{"compound": "isolated slab with 8 metal-atom layers built from bulk ferroelectric Pca21 HfO2 in the (011) orientation", "system": "polar axis ∥ c, 3 O removed and 3 NH put in instead at each surface of a 37 Å² cell", "method": "one-shot HSE06 on r2SCAN+rVV10 orbitals and geometries", "remark": "not checked against measurements; includes the effect of the field from its faces' net charge; rough, as the bare film leaves this phase", "ΔE per O → NH substitution vs. the bare slab (NH3 in, H2O out, negative if favorable) [eV]": 1.221}
{"compound": "isolated slab with 8 metal-atom layers built from bulk ferroelectric Pca21 Hf0.5Zr0.5O2 in the (011) orientation", "system": "polar direction c, Hf/Zr/Hf/Zr plane sequence, each surface loses 3 O and gains as many NH per 37 Å² cell", "method": "r2SCAN on r2SCAN+rVV10 geometries", "remark": "not checked against measurements; includes the effect of the field from its faces' net charge; it may have no barrier to the lower form; rough, as the bare film leaves this phase; only metastable", "ΔE per O → NH substitution vs. the bare slab (NH3 in, H2O out, negative if favorable) [eV]": 1.325}
{"compound": "isolated slab with 8 metal-atom layers built from bulk ferroelectric Pca21 ZrO2 in the (011) orientation", "system": "polar axis c, in-plane lattice relaxed, with areas as cut, with 1 × (OH⁻ added on the positive face and H⁺ added on the negative face) per 38 Å² cell", "method": "LDA on r2SCAN+rVV10 geometries", "remark": "not checked against measurements; rough, as the bare film leaves this phase", "H2O adsorption energy per pair of charges placed on the faces, relative to the clean slab (negative if exothermic) [eV]": 0.197}